## InGaZnO$_4$ (amorphous, quench rate = 270 K/ps), In atom (bonded to 6 O; 3.90 Å from the defect) at interstitial H (charge +1; as a hydroxyl; nearest metals Ga at 2.3 Å, Ga at 2.5 Å, In at 3.2 Å, Ga at 3.4 Å and In at 3.5 Å)
HSE06 on r²SCAN geometries results
remark: such values missed their lab check, which had only other elements; a learned potential made the glass; includes a lasting rearrangement of the glass
quadrupole coupling C_Q of ¹¹⁵In: 144 MHz